First-principles data

DFT-PBE predicts that Na2TaNbO6 (space group P4/m) (remark: doubtful: it includes the strain energy of another functional's geometry) has an energy of mixing from NaNbO3 and NaTaO3 in the P4/mbm structure of 0.372 meV/atom.